Hf2ZrS3Se3 (P31m), sheet, 1 layer
functional: r2SCAN meta-GGA
electron effective mass m*: 0.43 m_e

Po1 S1 Se1 Te1 Zn4 (#82)
functional: DFT (PBEsol)
electron effective mass m*: 0.06 m_e